Computed values

1. C10H12BrNO3S (space group P2_1): HSE06 calculated band-gap energy 4.60 eV
2. BiFeLa2Y (space group P4/mmm): r2SCAN+rVV10 worst-axis ρ_0λ 18.6 ×10⁻¹⁶ Ω m²